compound & space group & functional & theoretical bandgap [eV] \\
\hline
Sn9Si & R3m & MS-B86bl & 0.00 \\